Computed values

Within PBEsol, a neutral vacancy on the copper sublattice in Co4Cu3Ni (R-3m) (32-atom host supercell) is found to have a DOS within ~0.4 eV of EF of 1.126 states/eV per atom, a DOS spin polarization near EF of -66.87 %, a net spin magnetic moment per cell of 27.71 μ_B and a highest spin moment of any atom of 1.700 μ_B.
Within mBEEF, Sr3LaMgIn3 (R3m) is found to have a DOS within ~0.4 eV of EF of 0.636 states/eV per atom.